With DFT (r2SCAN), we obtain for Pt solute at the Σ5(210)[001] STGB in fcc Cu (substituting for Cu 2.6 Å from the boundary plane, one solute atom per 0.86 nm²) (remark: this method missed its lab check) a segregation energy from substitutional solution in bulk copper (negative when the solute is bound) of 0.02 eV.